(11-20) 3R-ScCuO2 surface, slab thickness = 6.4 Å
functional: HSE06
valence band maximum below the vacuum level: 5.11 eV